First-principles data

formula  space group  case  functional  remark  effective activation energy at 300 °C of diffusion by the Ru vacancy, formation plus migration (along b) [eV]  effective activation energy at 300 °C of diffusion by the Si vacancy, formation plus migration (along b) [eV]  effective activation energy at 300 °C of diffusion by the Ru interstitial, formation plus migration (along b) [eV]
Ru2 Si1  Pnma  Si-rich by 0.2 at.%  r²SCAN + dilute-defect thermodynamics  this method missed its lab check on diffusion in compounds  2.64  5.00  4.92